Simulation summary

| Crystal | Space group | System | Functional | Remark | Result |
|---|---|---|---|---|---|
| MoTa3(101) surface | No. 129 | slab thickness = 9.4 Å | PBEsol | - | surface energy 3.13 J/m2 |
| N8Sc3Zr5 | No. 166 | C_N (next to 3 Sc and 3 Zr), site fraction 1/16 | HSE06 | - | density of states within about 0.4 eV of the Fermi level 0.208 states/eV per atom |
| Sn2WMo2S10 | P1 | In substituting for Sn, 1 in 4 | HSE06 | doubtful: it includes the strain energy of another functional's geometry | substitution energy 0.17 eV |
| Ta3NbRu4 | P4/mmm | Pt substituting for Ru (site 4 of 4), 12.5% Pt | r²SCAN+SOC | - | density of states within about 0.4 eV of the Fermi level 0.783 states/eV per atom |
| LiLa2FeO6 | R-3 | Cu substituting for Fe, 1 in 4 | TASK | not the ground state | net spin moment of the cell 9.002 μB; largest spin moment on one atom 2.797 μB |
| double perovskite CoFeLa2O6 | No. 148 | - | PET-OMat-S (machine-learned potential) | doubtful: the cell and its end members may not have kept one structure | energy of mixing from LaCoO3 and LaFeO3 in the R-3c structure -16.93 meV/atom |
| PtS4Se2Sn2 | - | freestanding sheet | HSE06 | doubtful | ionization potential 6.57 eV |
| MoRh2Zn | No. 123 | neutral Rh_Zn, 32-atom simulation cell | PBEsol | - | mean outward shift of the defect site's first shell of neighbours -0.014 Å; largest shift of a host atom 0.066 Å |